Q: What does PBEsol give for Mg3O4Zn (R-3m)?
A: The total energy with respect to the Pm-3m structure is 4.60 meV per atom.

Task: estimate the LDA result for GaOSc3 (Pmmm) (remark: doubtful: it includes the strain energy of another functional's geometry).
Answer: total energy with respect to the Pm-3m structure 115.4 meV per atom

Q: What does PET-OMAD-S (machine-learned potential) give for KO3Ta (R-3)?
A: The total energy with respect to the Pm-3m structure is 48.71 meV per atom.

Task: estimate the HSE06 result for Ni3Sn (I4/mmm) (remark: doubtful: it includes the strain energy of another functional's geometry).
Answer: total energy with respect to the Pm-3m structure 5.76 meV per atom

Task: estimate the revTPSS result for Cu3Pt (I4/mmm) (remark: doubtful: it includes the strain energy of another functional's geometry).
Answer: total energy with respect to the Pm-3m structure 3.50 meV per atom

Q: What does HISS give for PtPd3 (Cmmm) (remark: doubtful: it includes the strain energy of another functional's geometry)?
A: The total energy with respect to the Pm-3m structure is 1.38 meV per atom.

Task: estimate the LDA result for VZn3 (P63/mmc) (remark: doubtful: it includes the strain energy of another functional's geometry).
Answer: total energy with respect to the Pm-3m structure 100.2 meV per atom

Q: What does PET-OMat-S (machine-learned potential) give for O3Re (P4/mmm)?
A: The total energy with respect to the Pm-3m structure is -0.67 meV per atom.